Calculated properties

[DFT-LDA] Fe-Cu-Ni compound Fe2CuNi in P4/mmm, (110) face, 3.6 Å film (remark: doubtful: it includes the strain energy of another functional's geometry): surface energy = 2.6 J/m²
[PBE+D3(BJ)] Al2InGa2Sb5 in C2: hole mass (harmonic mean over directions) = 0.090 m_e